Calculated properties

Compound & Space group & System & Method & Result \\
\hline
Ru2NiCuAl2 & P4mm & +0.5% uniaxial strain along [100] & r²SCAN & unit-cell edge length c 17.22 Å; density ρ 8.312 g/cc; nearest-neighbor distance averaged over all atoms 2.527 Å; min. Ni–1NN distance 2.466 Å; longest Ni bond length in the first coordination shell 2.973 Å; mean transverse normal strain -0.183 % \\
NbVO5 & P4/nmm & +1.5% strain applied along the [100] axis & r2SCAN+D3(BJ) & unit-cell edge length c 3.959 Å; density ρ 4.062 g/cc; nearest-neighbor distance averaged over all atoms 1.780 Å; min. V–1NN distance 1.610 Å; longest V bond length in the first coordination shell 1.610 Å; mean transverse normal strain -0.807 % \\